zinc-blende GaP in F-43m, interstitial H, charge +1 by hybrid DFT (HSE06) (remark: rough, as an atom is too loosely held to be harmonic) => H–P stretching force constant for the nearest P atom 18.7 eV/Å², H–Ga stretching force constant for the nearest Ga atom 0.8 eV/Å², radial force constant kr between H and each of the 2nd to 4th closest neighbouring Ga atoms 0.1 eV/Å², radial force constant kr between H and each of the 2nd to 4th closest neighbouring P atoms 0.5 eV/Å²
zinc-blende aluminum phosphide in F-43m, cubic, H_i, defect charge of +1 by DFT (r2SCAN) (remark: rough, as an atom is too loosely held to be harmonic) => H–P stretching force constant for the nearest P atom 16.9 eV/Å², H–Al stretching force constant for the nearest Al atom 1.2 eV/Å², k_stretch(H–Al) for the 2nd–3rd closest Al atoms to H 0.2 eV/Å², H–Al stretching force constant for the 4th nearest Al atom 0.2 eV/Å², bond-stretching force constant between hydrogen and its 2nd closest phosphorus atom 0.5 eV/Å²